Computed values

Task: estimate the rev-vdW-DF2 result for MoW<sub>2</sub>S<sub>3</sub>Se<sub>3</sub> [No. 8].
Answer: directional harmonic mean hole mass ⟨1/m<sub>h</sub>*⟩⁻¹ 0.828 m_0